DFT results

Crystal; Method; Remark; Result
Ge/GaAs0.5Sb0.5 on In0.1875Al0.25Ga0.5625As(110); HSE06 with spin–orbit coupling; this method failed a lab check: barrier for electrons; electron barrier from the first layer into the second 0.328 eV
InxGa1−xAs (x = 0.125)/InxAl1−xP (x = 0.5625) heterostructure on a (001) In0.125Ga0.875As substrate; HSE06 with spin–orbit coupling; -; "electron barrier from the first layer into the second 0.408 eV; hole barrier from the first layer into the second 0.719 eV; computed first layer's gap 1.05 eV; computed second layer's gap 2.18 eV"
Ge/Hg0.25Zn0.75S0.5Te0.5 heterostructure on a (110) GaAs0.8125Sb0.1875 substrate; HSE06 with spin–orbit coupling; this method failed a lab check: barrier for electrons; electron barrier from the first layer into the second 0.251 eV
In0.125Ga0.875As/In0.125Al0.875As0.6875P0.3125 on In0.125Ga0.875As(001); HSE06 with spin–orbit coupling; -; "electron barrier from the first layer into the second 0.268 eV; hole barrier from the first layer into the second 0.586 eV; computed first layer's gap 1.05 eV; computed second layer's gap 1.90 eV"